With hybrid DFT (HSE06), we obtain for P_Zn in ordered Mg0.25Zn0.75Se (#215) (ordered compound, μi set to the pure elements) (remark: not checked against measurements) a formation energy (EF = Eg/2) of 3.74 eV, a thermodynamically stable charge state at EF = E_VBM + Eg/2 of 1 e, a defect formation energy ΔHD,q (q = +3, EF = EV) of 1.39 eV, a defect formation energy ΔHD,q (q = +2, EF = EV) of 1.86 eV, a defect formation energy ΔHD,q (q = +1, EF = EV) of 2.42 eV and a defect formation energy ΔHD,q (q = 0, EF = EV) of 4.07 eV. With r2SCAN with HSE06 band edges, we obtain for Pt on Ga's site in GaAl3P4 (P-43m) (an ordered alloy, with the pure elements as reservoirs) (remark: not checked against measurements) a formation energy (EF = Eg/2) of 2.10 eV and a thermodynamically stable charge state at EF = E_VBM + Eg/2 of 0.00 e. Calculations on Ag_i in ordered Ga0.75Al0.25P (#215) (ordered compound, μi set to the pure elements) with hybrid DFT (HSE06) (remark: a lower state may be missing; not checked against measurements) yield a formation energy (EF = Eg/2) of 2.46 eV, a thermodynamically stable charge state at EF = E_VBM + Eg/2 of 1 e, a defect formation energy ΔHD,q (q = +1, EF = EV) of 1.31 eV and a defect formation energy ΔHD,q (q = -1, EF = EV) of 5.18 eV. With hybrid DFT (HSE06), we obtain for Sc_Ba in rhombohedral barium titanium oxide (using elemental reference phases for the atomic chemical potentials) (remark: a hybrid suits this metal reservoir poorly; not checked against measurements) a formation energy (EF = Eg/2) of -0.72 eV, a thermodynamically stable charge state at EF = E_VBM + Eg/2 of 1 e, a defect formation energy ΔHD,q (q = +1, EF = EV) of -2.80 eV and a defect formation energy ΔHD,q (q = 0, EF = EV) of 0.76 eV. With r2SCAN with HSE06 band edges, we obtain for C_In in ordered In0.25Al0.75P (#215) (ordered compound, μi set to the pure elements) (remark: not checked against measurements) a formation energy (EF = Eg/2) of 4.40 eV and a thermodynamically stable charge state at EF = E_VBM + Eg/2 of 1 e. With r2SCAN+rVV10 with HSE06 band edges, we obtain for Mo_Sb in BiSbTe3 (#10) (ordered compound, μi set to the pure elements) (remark: an unsure finite-size correction; not checked against measurements) a formation energy (EF = Eg/2) of 0.51 eV and a thermodynamically stable charge state at EF = E_VBM + Eg/2 of 0.00 e. Calculations on Bi on As's site in Ga7AlAs8 (F-43m) (an ordered alloy, on the 16e site with 4 Ga neighbours at a mean 2.46 Å, with the pure elements as reservoirs) with rev-vdW-DF2 with HSE06 band edges (remark: not checked against measurements) yield a formation energy (EF = Eg/2) of 1.35 eV and a thermodynamically stable charge state at EF = E_VBM + Eg/2 of 0.00 e. Calculations on Fe_Al in ordered AlSb0.75As0.25 (#215) (ordered compound, μi set to the pure elements) with hybrid DFT (HSE06) (remark: a hybrid suits this metal reservoir poorly; not checked against measurements) yield a formation energy (EF = Eg/2) of 1.13 eV, a thermodynamically stable charge state at EF = E_VBM + Eg/2 of -1 e, a defect formation energy ΔHD,q (q = 0, EF = EV) of 1.47 eV and a defect formation energy ΔHD,q (q = -1, EF = EV) of 1.84 eV. With r2SCAN with HSE06 band edges + a polaron self-interaction correction, we obtain for Cu_In in ordered In0.25Al0.75As (#215) (ordered compound, μi set to the pure elements) (remark: not checked against measurements) a formation energy (EF = Eg/2) of 1.66 eV and a thermodynamically stable charge state at EF = E_VBM + Eg/2 of -1 e. With rev-vdW-DF2 with HSE06 band edges, we obtain for Si_i in rhombohedral bismuth triselenide (#166) (using elemental reference phases for the atomic chemical potentials) (remark: a lower state may be missing; not checked against measurements) a formation energy (EF = Eg/2) of 0.21 eV and a thermodynamically stable charge state at EF = E_VBM + Eg/2 of 4 e. Calculations on Y_Sn in inverse spinel dizinc stannate (#91) (using elemental reference phases for the atomic chemical potentials) with r2SCAN with HSE06 band edges (remark: not checked against measurements) yield a formation energy (EF = Eg/2) of -2.74 eV and a thermodynamically stable charge state at EF = E_VBM + Eg/2 of -1 e. With hybrid DFT (HSE06), we obtain for Sb_Zn in ordered ZnSe0.25S0.75 (#215) (ordered compound, μi set to the pure elements) (remark: not checked against measurements) a formation energy (EF = Eg/2) of 3.27 eV, a thermodynamically stable charge state at EF = E_VBM + Eg/2 of 1 e, a defect formation energy ΔHD,q (q = +3, EF = EV) of 1.23 eV, a defect formation energy ΔHD,q (q = +2, EF = EV) of 1.37 eV, a defect formation energy ΔHD,q (q = +1, EF = EV) of 1.75 eV and a defect formation energy ΔHD,q (q = 0, EF = EV) of 3.87 eV. Calculations on Y_Al in luzonite Ga0.75Al0.25As (ordered compound, μi set to the pure elements) with hybrid DFT (HSE06) (remark: a hybrid suits this metal reservoir poorly; not checked against measurements) yield a formation energy (EF = Eg/2) of 0.04 eV, a thermodynamically stable charge state at EF = E_VBM + Eg/2 of 0.00 e and a defect formation energy ΔHD,q (q = 0, EF = EV) of 0.04 eV. With r2SCAN with HSE06 band edges, we obtain for interstitial Mn in α-AlF3 (R-3c) (with the pure elements as reservoirs) (remark: a lower state may be missing; an unsure finite-size correction; not checked against measurements) a formation energy (EF = Eg/2) of 0.61 eV and a thermodynamically stable charge state at EF = E_VBM + Eg/2 of 2 e. Calculations on interstitial Au in HfZrO4 (P21) (an ordered alloy, with the pure elements as reservoirs) with rev-vdW-DF2 with HSE06 band edges (remark: a lower state may be missing; not checked against measurements) yield a formation energy (EF = Eg/2) of 6.83 eV and a thermodynamically stable charge state at EF = E_VBM + Eg/2 of 1 e. With rev-vdW-DF2 with HSE06 band edges, we obtain for K on Te's site in alpha-TeO2 (P41212) (with the pure elements as reservoirs) (remark: not checked against measurements) a formation energy (EF = Eg/2) of -0.48 eV and a thermodynamically stable charge state at EF = E_VBM + Eg/2 of -3 e. Calculations on Sr_Ge in cristobalite-like germanium(IV) selenide (#122) (using elemental reference phases for the atomic chemical potentials) with r2SCAN+rVV10 with HSE06 band edges (remark: not converged with the cell's size; not checked against measurements) yield a formation energy (EF = Eg/2) of -1.42 eV and a thermodynamically stable charge state at EF = E_VBM + Eg/2 of 0.00 e. Calculations on interstitial Ni in MgAl2O4 spinel (Fd-3m) (with the pure elements as reservoirs) with hybrid DFT (HSE06) (remark: a lower state may be missing; a hybrid suits this metal reservoir poorly; not checked against measurements) yield a formation energy (EF = Eg/2) of 3.92 eV, a thermodynamically stable charge state at EF = E_VBM + Eg/2 of 2 e, a defect formation energy ΔHD,q (q = +3, EF = EV) of -3.41 eV, a defect formation energy ΔHD,q (q = +2, EF = EV) of -3.26 eV, a defect formation energy ΔHD,q (q = +1, EF = EV) of 0.69 eV and a defect formation energy ΔHD,q (q = 0, EF = EV) of 6.00 eV. Calculations on Ru_Bi in Aurivillius-phase SBT (#36) (using elemental reference phases for the atomic chemical potentials) with r2SCAN with HSE06 band edges (remark: not checked against measurements) yield a formation energy (EF = Eg/2) of 2.21 eV and a thermodynamically stable charge state at EF = E_VBM + Eg/2 of 2 e. With hybrid DFT (HSE06), we obtain for Er_Mo in rhombohedral molybdenum(IV) sulfide (using elemental reference phases for the atomic chemical potentials) (remark: a hybrid suits this metal reservoir poorly; the guest's 4f shell is frozen; not checked against measurements) a formation energy (EF = Eg/2) of 0.50 eV, a thermodynamically stable charge state at EF = E_VBM + Eg/2 of -2 e, a defect formation energy ΔHD,q (q = -1, EF = EV) of 1.16 eV, a defect formation energy ΔHD,q (q = -2, EF = EV) of 1.80 eV and a defect formation energy ΔHD,q (q = -3, EF = EV) of 2.94 eV. With r2SCAN with HSE06 band edges, we obtain for Hf_Al in rhombohedral perovskite lanthanum aluminum oxide (using elemental reference phases for the atomic chemical potentials) (remark: not checked against measurements) a formation energy (EF = Eg/2) of -0.63 eV and a thermodynamically stable charge state at EF = E_VBM + Eg/2 of 1 e. With r2SCAN with HSE06 band edges, we obtain for interstitial Pd in ScAl7N8 (Cm) (an ordered alloy, with the pure elements as reservoirs) (remark: a lower state may be missing; not converged with the cell's size; not checked against measurements) a formation energy (EF = Eg/2) of 5.08 eV and a thermodynamically stable charge state at EF = E_VBM + Eg/2 of 0.00 e. Calculations on Si_i in ordered AlSb0.125As0.875 (#216) (ordered compound, μi set to the pure elements) with rev-vdW-DF2 with HSE06 band edges (remark: a lower state may be missing; not checked against measurements) yield a formation energy (EF = Eg/2) of 3.06 eV and a thermodynamically stable charge state at EF = E_VBM + Eg/2 of 2 e. With rev-vdW-DF2 with HSE06 band edges, we obtain for Na_i in zinc-blende ZnS (#216) (using elemental reference phases for the atomic chemical potentials) (remark: a lower state may be missing; not checked against measurements) a formation energy (EF = Eg/2) of 0.48 eV and a thermodynamically stable charge state at EF = E_VBM + Eg/2 of 1 e.